Calculated properties

Task: estimate the SevenNet-0 (machine-learned potential) result for ordered HgS0.5Se0.5 [P3m1] (under biaxial strain of +2% in the (0001) plane).
Answer: energy relative to the unstrained cell 4.745 meV/atom and mean in-plane stress, positive in tension 1.290 GPa

Task: estimate the MACE-MPA-0 (machine-learned potential) result for ordered AlAs0.875Sb0.125 [Pm] (uniaxial strain ε = +1.2% along [010]).
Answer: energy relative to the unstrained cell 0.921 meV/atom and uniaxial stress, positive in tension 1.036 GPa